r2SCAN gives a (211)-oriented Fe7Rh surface [No. 229] a surface energy of 2.5 J/m2.
r2SCAN predicts that a (10-12)-oriented KTiIO6 surface [No. 149] has a surface energy of 0.5 J/m2.
r2SCAN+rVV10 predicts that a (12-1)-oriented beta-P4S5 surface has a surface energy of 0.2 J/m2.
r2SCAN gives the (102) surface of BaZnBi2 [I4/mmm] a surface energy of 0.4 J/m2.